reactant-side complex (gas-phase protolysis, In(CH3)(NH2)2 + NH3 → In(NH2)3 + CH4), total electron spin 0 by ωB97X-D3(BJ) -> length of the In–C bond that is cleaved in the reaction 2.14 Å, In-C Mayer bond order (bond broken by the reaction) 1.05, length of the H–N bond that is cleaved in the reaction 1.01 Å, H-N Mayer bond order (bond broken by the reaction) 0.97, In–N distance (bond formed in the reaction) 2.36 Å, In-N Mayer bond order (bond formed by the reaction) 0.32